pre-reactive complex of the abstraction MoO$_2$I$_2$ + SiCl$_3$ → MoO$_2$I + SiCl$_3$I in the gas phase, 2S+1 = 2 | ωB97M-V//ωB97X-D3(BJ) (remark: not checked against measurements) | enthalpy relative to the separated reactants at 298 K -27.2 kJ mol⁻¹